{"compound": "NiAs-type MnSe", "space_group": "P63/mmc, no. 194", "method": "r2SCAN+rVV10", "electron density-of-states effective mass [m₀]": 2.61, "m*e along the lightest axis [m₀]": 0.62, "m*e along the heaviest axis [m₀]": 3.26, "splitting between the lowest and next conduction bands at the conduction band minimum [eV]": 1.42, "valence-band DOS effective mass [m₀]": 0.75, "hole effective mass in the lightest direction [m₀]": 0.31}
{"compound": "URe3C", "space_group": "Pm-3m", "method": "DFT (r2SCAN)", "calculated density [g/cm^3]": 18.45, "E_compound − E_competing phases [meV per atom]": 122, "atomization energy per atom [eV per atom]": 7.16, "DOS at the Fermi level [per eV per atom]": 0.41}